First-principles data

At the HSE06-D3(BJ)//r²SCAN+rVV10 level, the etch step (*C)2(*CH)CH + H2O(g) → (*C)2CH(OH) + *CH2 (H2O breaking the C-C dimer bond) on diamond(100)-(2×1):H, one H per dimer carbon atom (simulation box with 1.01 nm² in-plane area) (remark: not checked against measurements) shows a reactant adsorption energy (negative if bound) of -0.12 eV and an energy of reaction (infinitely separated reactants to product) of 1.68 eV.
According to RPBE, an ordered alloy with Sc on 1 of 8 Ti sites in TiN [Fm-3m] (neutral Ti7ScN8 cell of symmetry Fm-3m, in tension along [100], other stresses relaxed) has a true stress σ at a tensile strain of 13.7% of 27.5 GPa, a true stress σ at a tensile strain of 15% of 27.4 GPa and a true stress σ at a tensile strain of 17.5% of 26.6 GPa.
At the optB86b-vdW on r²SCAN geometries level, interstitial Os in RhSi [Pnma] (remark: not checked against measurements; it pushes an atom of Rh off its site) shows a solution energy of Os relative to bulk Os of 3.45 eV.
At the r2SCAN meta-GGA level, Zn₂SnO₄ (P₄₁₂₂) with 25% of the Sn sites occupied by Ce (3.1×10²¹ cm⁻³) (periodically doped with neutral impurities, r2SCAN cell parameters from before doping, excluding SOC) (remark: the same calculation in HSE06 missed its lab check; other states lie between the host-like edges) shows a calculated change in Eg with doping (host-like valence edge to host-like conduction edge) of 0.337 eV.
At the rev-vdW-DF2 level, CH₃O adsorbed on the Hf/N-terminated HfN(100) surface shows a Bader charge on the adsorbate (net) of -0.68 e, a Δφ on adsorption at 1.03 nm² per adsorbate of 0.09 eV and a maximum harmonic vibrational wavenumber of the adsorbate of 2927 cm⁻¹.
According to RPBE on rescaled r²SCAN geometries, the Cu-F pair (Cu on Ru's site and F off-centre on a vacant Ru site) in Ru [P63/mmc] (96-site supercell) (remark: the same calculation in r2SCAN missed its lab check on indium's pairs in Cu and Ag; may include binding to the vacancy beside F) has a maximum binding energy among the configurations examined (attraction positive) of 0.495 eV.
At the DD-PBE0 level, oxygen vacancy, amorphous InGaZnO₄, 270 K/ps cooling (averaged over sites) (remark: a learned potential made the glass; not checked against measurements; some of its traps are shallow in r2SCAN, and may ionise in a larger cell) shows a +2/0 defect level depth below the conduction band edge (positive = below EC), after any hop to a lower-energy site in each charge state of 0.27 eV.
According to RPBE//rev-vdW-DF2, the reaction Rh(EtCp)(chd)* → Rh(cyclo[C(CHCH3)CHCHCHCH])(chd)* + H* on Rh(111) precovered with 7.6 CO per nm² (1.57 nm² cell, chd: 1,3-cyclohexadiene) has a TS energy shift, covered minus clean surface, gas-referenced of 0.58 eV.